Simulation summary

Crystal  System  Functional  Remark  Isotropic hyperfine coupling constant of ¹⁷⁷Hf [MHz]  Dipolar ¹⁷⁷Hf hyperfine coupling constant T (A∥ = a_iso + 2T) [MHz]
baddeleyite-type HfO2  F_O–Sc_Hf, charge +1, spin 1/2, on the O site with 3 Hf at a mean 2.08 Å, about C1 symmetry, nucleus: Hf with 7 O at 2.04 to 2.23 Å, 2.17 Å from the atom with the most spin  HSE06  the isotropic part lacks core polarization  -17.5  -0.81